With r²SCAN, we obtain for the point defect Cu_{Ni} (site 1 of 2) in triclinic Hf₂TiPd₂Ni₂Sb₄ in #1 (substitution level 1/6) an a of 4.105 Å, a lattice parameter b of 6.758 Å, a lattice parameter c of 7.635 Å, an average distance from the dopant site to its 9 nearest neighbors of 2.702 Å and a relative change in volume per atom of 0.562 %. With r²SCAN, we obtain for Ge substituting for Ga in Ca3GaO in Pm-3m (1 in 8) an a of 4.764 Å, an average distance from the dopant site to its 12 nearest neighbors of 3.338 Å and a relative change in volume per atom of -0.658 %.